Simulation summary

1. La on Hf's site in a stack of amorphous HfO2 between TiN(001) electrodes, 2.5 Å from the electrode's outer plane at interface 1, at a site bonded to 1 N + 5 O, 8.6×10¹³ per cm²: HSE06 (remark: one site in one model; includes a wider rearrangement of the stack; another form of the defect shifts it differently; only its sign was checked against measurements) ΔΦ_e, positive for increasing effective work function 0.43 eV
2. a Ti vacancy in a stack of amorphous ZrO2 between TiN(001) electrodes with 5.2 more O per nm², in the electrode's outer plane at interface 1, at a site bonded to 5 N + 1 O, 8.6×10¹³ per cm²: HSE06 (remark: one site in one model; includes another atom's leaving its site; includes a wider rearrangement of the stack; another form of the defect shifts it differently; only its sign was checked against measurements) ΔΦ_e, positive for increasing effective work function 0.00 eV
3. substitutional Cl at the O site in an amorphous Ta₂O₅ stack between TiN(001) electrodes with 5.2 extra O/nm², d = 2.2 Å from the electrode's outermost plane, interface 1, 1 Ta + 1 Ti coordination, 8.6×10¹³ cm^-2: LAK (remark: one site in one model; only its sign was checked against measurements) ΔΦ_e, positive for increasing effective work function -0.07 eV
4. F on O's site in a stack of amorphous HfO2 between Ru(0001) electrodes, 4.0 Å from the electrode's outer plane at interface 1, in the amorphous HfO2, at a site bonded to 3 Hf, 10.5×10¹³ per cm²: HSE06 (remark: one site in one model; the defect moves or rebonds away from this site; run without spin; only its sign was checked against measurements) ΔΦ_e, positive for increasing effective work function -0.07 eV